Calculated properties

compound; case; functional; remark; result
gaseous Zn(Me-amd); name: (N,N'-dimethylacetamidinato)zinc; B2GP-PLYP-D3(BJ)//ωB97X-D3(BJ); not checked against measurements; "vertical ionisation energy (VIE) 6.75 eV; adiabatic ionization potential 6.50 eV; E(neutral) − E(anion) with both at the neutral equilibrium geometry 0.54 eV; adiabatic electron affinity (rearranged anion) 1.33 eV; E(neutral) − E(anion) at the rearranged anion geometry 2.39 eV"
gaseous Pd(CO)2; name: dicarbonylpalladium; ωB97M-V//ωB97X-D3(BJ); not checked against measurements; "vertical ionisation energy (VIE) 8.41 eV; adiabatic ionization potential 8.20 eV; E(neutral) − E(anion) with both at the neutral equilibrium geometry 0.21 eV; EA_adiab 0.35 eV; vertical detachment energy of the anion 0.52 eV"
gaseous TiH(NHMe)3; name: hydridotris(methylamido)titanium; ωB97M-V//ωB97X-D3(BJ); not checked against measurements; "vertical ionisation energy (VIE) 8.68 eV; adiabatic ionization energy (rearranged cation) 6.19 eV; EA_adiab 0.47 eV; vertical detachment energy of the anion 1.04 eV"
gaseous GaCl2Br; name: bromodichlorogallium; r2SCAN-D4//ωB97X-D3(BJ); this method's mean absolute error is over its lab check's limit; vertical ionisation energy (VIE) 10.77 eV
gaseous AlH(CF3); name: hydrido(trifluoromethyl)aluminium; CCSD(T)//ωB97X-D3(BJ); not checked against measurements; "vertical ionisation energy (VIE) 8.59 eV; adiabatic ionization energy (rearranged cation) 6.05 eV; E(neutral) − E(anion) with both at the neutral equilibrium geometry 1.49 eV; EA_adiab 1.92 eV; vertical detachment energy of the anion 2.30 eV"
gaseous InMe2(OMe); name: methoxodimethylindium; CCSD(T)//ωB97X-D3(BJ); not checked against measurements; "vertical ionisation energy (VIE) 9.25 eV; adiabatic ionization potential 8.41 eV; EA_adiab 0.52 eV; vertical detachment energy of the anion 1.35 eV"
gaseous GeCl3(NC4H8); name: trichloro(pyrrolidino)germane; ωB97M-V//ωB97X-D3(BJ); not checked against measurements; "vertical ionisation energy (VIE) 9.05 eV; adiabatic ionization potential 8.17 eV; EA_adiab 1.41 eV; vertical detachment energy of the anion 3.15 eV"
gaseous Ir(allyl)(CO); name: (allyl)(carbonyl)iridium; r2SCAN-D4//ωB97X-D3(BJ); not checked against measurements; "vertical ionisation energy (VIE) 7.66 eV; adiabatic ionization potential 7.55 eV; E(neutral) − E(anion) with both at the neutral equilibrium geometry 1.11 eV; EA_adiab 1.35 eV; vertical detachment energy of the anion 1.43 eV"
gaseous ZnCl(OCH2CF3); name: chloro(2,2,2-trifluoroethoxo)zinc; PBE0-D3(BJ)//ωB97X-D3(BJ); not checked against measurements; "vertical ionisation energy (VIE) 10.42 eV; adiabatic ionization potential 10.10 eV; EA_adiab 1.16 eV; vertical detachment energy of the anion 2.65 eV"
gaseous AsH; name: arsenic monohydride; B2GP-PLYP-D3(BJ)//ωB97X-D3(BJ); not checked against measurements; "vertical ionisation energy (VIE) 9.48 eV; E(neutral) − E(anion) with both at the neutral equilibrium geometry 0.96 eV; EA_adiab 0.97 eV; vertical detachment energy of the anion 0.97 eV"
gaseous HNO; name: nitroxyl; CCSD(T)//ωB97X-D3(BJ); not checked against measurements; "vertical ionisation energy (VIE) 10.44 eV; adiabatic ionization potential 10.15 eV; EA_adiab 0.30 eV; vertical detachment energy of the anion 0.55 eV"
gaseous AlMe2(AsH3); name: (arsine)dimethylaluminium; r2SCAN-D4//ωB97X-D3(BJ); not checked against measurements; "vertical ionisation energy (VIE) 6.23 eV; adiabatic ionization potential 5.43 eV; E(neutral) − E(anion) with both at the neutral equilibrium geometry 0.26 eV; EA_adiab 0.66 eV; vertical detachment energy of the anion 0.91 eV"